With r2SCAN, we obtain for aluminum impurity at the Σ5 (210)[001] symmetric tilt boundary in fcc copper (substitutional (Cu replaced), solute loading 7.0 atoms per nm²) a closest Al-Cu approach of 2.64 angstrom, a Bader charge of the Al solute of 1.40 e and a grain boundary expansion relative to the clean boundary, measured along the boundary normal of 0.23 angstrom.